{"compound": "Cs2NaMnF6", "space_group": "I4/mmm", "method": "r2SCAN+U shifted to the HSE06 gap", "index of refraction at 589 nm for light polarized perpendicular to the c-axis": 1.56, "c-axis refractive index at 589 nm": 1.51}
{"compound": "C13H10ClNO", "space_group": "P-1", "method": "r2SCAN+rVV10", "formation energy relative to the convex hull [meV per atom]": 224, "cohesive energy of the solid [eV/atom]": 5.21, "calculated density [g/cm³]": 1.53}
{"compound": "TiPdPt2", "space_group": "P4/mmm", "method": "r²SCAN", "optical absorption per unit volume of a small spherical particle in water between 400 and 700 nm [μm²/μm³]": 6.5, "optical absorption per unit volume of a small spherical particle in water between 700 and 1350 nm [μm²/μm³]": 2.0}
{"compound": "Fe3IrPd12", "space_group": "P4/mmm", "method": "r²SCAN", "electron occupation of the 3d subshell per iron atom": 6.3, "occupied Fe 3d band center relative to the Fermi level [eV]": -4.14, "electron occupation of the 4d subshell per palladium atom": 9.3, "occupied Pd 4d band center relative to the Fermi level [eV]": -3.01, "electron occupation of the 5d subshell per iridium atom": 7.9, "occupied Ir 5d band center relative to the Fermi level [eV]": -2.65}
{"compound": "Cs2SrCu2Cl6", "space_group": "C2/m", "method": "r2SCAN+rVV10", "average volume per atom [Å³ per atom]": 29.8}
{"compound": "ordered Ba1.5Sr0.5ReN3", "space_group": "P-3m1", "method": "r2SCAN shifted to the HSE06 gap", "index of refraction at 589 nm for light polarized perpendicular to the c-axis": 2.38, "c-axis refractive index at 589 nm": 2.31}
{"compound": "C22H24Cd2N10O12S2", "space_group": "P-1", "method": "r2SCAN+rVV10", "formation energy per atom [eV/atom]": -0.17}
{"compound": "vanadium(IV) oxide (VO2)", "space_group": "C2/m", "method": "r2SCAN+U", "effective density of states for holes at T = 300 K [per cm³]": 2.6e+19, "energy separation to the next valence band of the same spin [eV]": 1.14, "splitting between the highest spin-up and highest spin-down valence states [eV]": 1.94}
{"compound": "Cr5MnCo6", "space_group": "Cmmm", "method": "r²SCAN", "EFG tensor eigenvalue Vzz for Mn [×10²¹ V/m²]": -0.17, "manganese electric field gradient (EFG) asymmetry parameter": 0.92, "magnitude of the Mn quadrupole coupling constant [MHz]": 1.35, "highest nuclear quadrupole resonance frequency of manganese [MHz]": 0.361}
{"compound": "SrRhPtSn2", "space_group": "P4/nmm", "method": "r²SCAN", "imaginary dielectric function ε2 (interband only) at 0.5 eV": 41, "imaginary dielectric function ε2 (interband only) at 0.75 eV": 48, "imaginary dielectric function ε2 (interband only) at 1 eV": 39, "imaginary dielectric function ε2 (interband only) at 1.25 eV": 34, "imaginary dielectric function ε2 (interband only) at 1.5 eV": 27, "imaginary dielectric function ε2 (interband only) at 2 eV": 15}
{"compound": "Ag5Au6Zn", "space_group": "C2/m", "method": "r²SCAN", "average QTAIM charge of Ag [e]": 0.14, "average QTAIM charge of Au [e]": -0.21, "average QTAIM charge of Zn [e]": 0.54}
{"compound": "Ca2FeAsO6", "space_group": "P4mm", "method": "r2SCAN+U", "density-of-states mass of conduction electrons [m₀]": 11, "effective conduction band density of states (300 K) [per cm³]": 9e+20, "E(next same-spin CB) − E(lowest CB) [eV]": 0.01, "mh [m₀]": 1.5, "m*_DOS,h [m₀]": 3.8, "effective density of states for holes at T = 300 K [per cm³]": 1.8e+20}